DFT results

Formula	Case	Functional	Remark	E_surf (mean of both faces, relative to the crystal and free NH3 and H2O at 0 K) [J/m²]	Energy measured from bulk monoclinic (P21/c) and reservoirs of free NH₃ and H₂O at 0 K [meV per cation]	Bulk energy difference ΔE, parent phase minus monoclinic (P21/c) phase [meV per cation]
polar o-phase (Pca21) ZrO₂ (011) film with 8 layers of metal ions and vacuum on both sides	polar axis [001], 38 Å² surface cell with 1 × (N substituted for O on the P+ surface, H⁺ adsorbed on the P− surface)	PBEsol on r²SCAN+rVV10 geometries	not checked against measurements	1.66	542.5	52.3